* PdNi2AgIn2 (Cmmm): AM05 electronic density of states near the Fermi level (within about 0.2 eV) 0.607 states/eV per atom
* VIrPd (P6_3/mmc), cell parameters taken from VIrCo: r2SCAN electronic density of states near the Fermi level (within about 0.2 eV) 0.882 states/eV per atom
* Sn2TiSe4Te2 (C2/m), at 6 GPa: LDA electronic density of states near the Fermi level (within about 0.2 eV) 0.405 states/eV per atom
* LaAl4 (I4/mmm), cell parameters taken from SrAl4: WC electronic density of states near the Fermi level (within about 0.2 eV) 0.543 states/eV per atom